Simulation summary

AuCu2SbS4 [I-42m], uniaxial strain ε = +1% along [001] by DFT-PBEsol (remark: without LO-TO splitting) => highest-frequency Γ mode without LO–TO splitting 303 cm-1
Ga4AlSb4As [I-4m2] by MACE-MPA-0 (machine-learned potential) (remark: without LO-TO splitting) => highest-frequency Γ mode without LO–TO splitting 295 cm-1